First-principles data

| Compound | Theory | Volume [Å³/atom] |
|---|---|---|
| Ti2AuC MAX phase | r²SCAN+SOC | 13.8 |